Compound & System & Functional & Remark & Result \\
\hline
gas-phase protolysis MoH2(EtCp)2 + CH3OH → MoH(CH3O)(EtCp)2 + H2 & - & transition-state theory with Eckart tunneling on PW6B95-D3(BJ)//ωB97X-D3(BJ) & the same calculation in ωB97M-V missed its lab check on rates & log10 of the high-pressure-limit rate constant (cm³ molecule⁻¹ s⁻¹) at 100 °C -44.7; log10 of the high-pressure-limit rate constant (cm³ molecule⁻¹ s⁻¹) at 200 °C -38.4; log10 of the high-pressure-limit rate constant (cm³ molecule⁻¹ s⁻¹) at 300 °C -34.2; log10 of the high-pressure-limit rate constant (cm³ molecule⁻¹ s⁻¹) at 400 °C -31.3 \\
gas-phase reaction MoO2(acac)2 + SiH(NH2)3 → MoH(O)2(acac) + Si(NH2)3(OC(CH3)(CHC(O)(CH3))) & second reactant: a molecular model of a hydride on nitride; surface modeled: silicon nitride; acac: acetylacetonate & transition-state theory with Eckart tunneling on ωB97M-V//ωB97X-D3(BJ) (ωB97X-V for some structures) & not checked against measurements; part of the path wasn't followed, so the barrier may be higher & log10 of the high-pressure-limit rate constant (cm³ molecule⁻¹ s⁻¹) at 100 °C -30.9; log10 of the high-pressure-limit rate constant (cm³ molecule⁻¹ s⁻¹) at 200 °C -27.7; log10 of the high-pressure-limit rate constant (cm³ molecule⁻¹ s⁻¹) at 300 °C -25.6; log10 of the high-pressure-limit rate constant (cm³ molecule⁻¹ s⁻¹) at 400 °C -24.1 \\
gas-phase conversion of RuCl3F to RuCl2F2 via protonolysis by HF with release of HCl & - & transition-state theory with Eckart tunneling on r²SCAN-D4//ωB97X-D3(BJ) & the same calculation in ωB97M-V missed its lab check on rates; a ground state's spin is unsure; needs a change of spin, so may be far slower; another path, which needs no crossing of spins, may set the rate & log10 of the rate constant in cm³ molecule⁻¹ s⁻¹ (100 °C, quintet path, high-pressure limit) -10.0; log10 of the rate constant in cm³ molecule⁻¹ s⁻¹ (200 °C, quintet path, high-pressure limit) -10.4; log10 of the rate constant in cm³ molecule⁻¹ s⁻¹ (300 °C, quintet path, high-pressure limit) -10.7; log10 of the rate constant in cm³ molecule⁻¹ s⁻¹ (400 °C, quintet path, high-pressure limit) -10.9 \\
gas-phase conversion of Zr(OH)2Cl2 to Zr(OH)3Cl via protonolysis by H2O with release of HCl & - & transition-state theory with Eckart tunneling on PW6B95-D3(BJ)//ωB97X-D3(BJ) & the same calculation in ωB97M-V missed its lab check on rates & log10 of the high-pressure-limit rate constant (cm³ molecule⁻¹ s⁻¹) at 100 °C -17.1; log10 of the high-pressure-limit rate constant (cm³ molecule⁻¹ s⁻¹) at 200 °C -16.2; log10 of the high-pressure-limit rate constant (cm³ molecule⁻¹ s⁻¹) at 300 °C -15.7; log10 of the high-pressure-limit rate constant (cm³ molecule⁻¹ s⁻¹) at 400 °C -15.2 \\
gas-phase conversion of WO(OH)3Cl to WO(OH)4 via protonolysis by H2O with release of HCl & - & transition-state theory with Eckart tunneling on PW6B95-D3(BJ)//ωB97X-D3(BJ) & the same calculation in ωB97M-V missed its lab check on rates & log10 of the high-pressure-limit rate constant (cm³ molecule⁻¹ s⁻¹) at 100 °C -15.3; log10 of the high-pressure-limit rate constant (cm³ molecule⁻¹ s⁻¹) at 200 °C -15.0; log10 of the high-pressure-limit rate constant (cm³ molecule⁻¹ s⁻¹) at 300 °C -14.8; log10 of the high-pressure-limit rate constant (cm³ molecule⁻¹ s⁻¹) at 400 °C -14.6 \\
protolysis of Al(N(CH3)2)3 by N2H4 in the gas phase, giving Al(N(CH3)2)2(NH2NH) and HN(CH3)2 & - & transition-state theory with Eckart tunneling on ωB97M-V//ωB97X-D3(BJ) & this method missed its lab check on rates; a lower saddle may exist; overstated, as the saddle lies below the reactants & log10 of the high-pressure-limit rate constant (cm³ molecule⁻¹ s⁻¹) at 100 °C -11.4; log10 of the high-pressure-limit rate constant (cm³ molecule⁻¹ s⁻¹) at 200 °C -12.0; log10 of the high-pressure-limit rate constant (cm³ molecule⁻¹ s⁻¹) at 300 °C -12.3; log10 of the high-pressure-limit rate constant (cm³ molecule⁻¹ s⁻¹) at 400 °C -12.5 \\